Computed values

Q: What does optPBE-vdW give for HgGa4Sb4Te [R3m]?
A: The calculated energy gap is 0.0 eV.

Task: estimate the PBEsol result for monoclinic PtNi6Zn2 [C2/m, No. 12].
Answer: density of states within about 0.2 eV of the Fermi energy 1.190 states/eV per atom, spin polarization near the Fermi level -52.42 %, shear modulus (VRH average) 76.94 GPa, isotropic Young's modulus in the Voigt–Reuss–Hill (VRH) scheme 205.5 GPa, largest on-site spin moment 0.366 Bohr magnetons and ν_VRH 0.336